Compound	Case	Method	Remark	Result
amorphous InGaZnO4 of low density (4.75 g/cm³)	O atom (of those within 4 Å) whose 1s level changes most at an O vacancy (charge +2)	r2SCAN with a full core hole	such values missed their lab check; a learned potential made the glass; some sites aren't minima in HSE06; some sites include a lasting rearrangement of the glass	⟨E_onset⟩ of O K-edge XAS over the 3 sites bound to 3 In and 1 Zn (σ = 0.25 Mb, 1 eV smearing, energy scale set by the measured ZnO peak) 530.87 eV; ⟨E_onset⟩ of O K-edge XAS over the 6 sites bound to 1 In and 2 Ga (σ = 0.25 Mb, 1 eV smearing, energy scale set by the measured ZnO peak) 531.92 eV; mean O K-edge absorption onset over the 5 sites bonded to 1 In, 1 Ga and 1 Zn (cross-section threshold 0.25 Mb, 1 eV broadening, calibrated to the measured ZnO peak) 531.99 eV; O K-edge NEXAFS centroid position (528 to 548 eV, broadened by 1 eV, energy axis calibrated on the experimental ZnO peak, mean of 36 absorbing sites) 538.47 eV; spectral centre of mass of the O K-edge absorption (528 to 548 eV, 1 eV smearing, calibrated using the measured peak of ZnO, minimum among 36 sites) 538.07 eV; O K-edge XANES centroid energy (max. of 36 sites, range 528–548 eV, broadening 1 eV, calibrated to the expt. ZnO peak) 539.01 eV
amorphous In-Ga-Zn-O (In:Ga:Zn = 2:3:1)	O atom (neighbours Ga at 1.82 Å (which has 4 O), Zn at 1.94 Å (4 O), In at 2.08 Å (5 O)), defect-free, quenched sample 8, 1 eV broadening, energy scale calibrated to ZnO's measured peak	LAK with a full core hole on r2SCAN geometries	such values missed their lab check; a learned potential made the glass	onset energy of the oxygen K-edge NEXAFS spectrum at the 0.25 Mb level 531.80 eV; normalized first moment of the O K-edge XAS spectrum over 528–548 eV 538.73 eV; O K-edge XAS peak position (1st of 4 peaks) 533.7 eV; absorption peak position E_peak at the O K edge (peak 2 of 4) 535.4 eV; O K-edge absorption peak energy (3rd of 4 peaks) 538.7 eV; oxygen K-edge absorption peak energy (4th of 4 peaks) 545.2 eV